Calculations on LaPdIn2 (Fm-3m, cubic) with MS1 (remark: doubtful: the cell and its end members may not have kept one structure) yield a ΔE_mix vs. Pm-3m PdIn and Pm-3m LaIn of 70.34 meV atom⁻¹.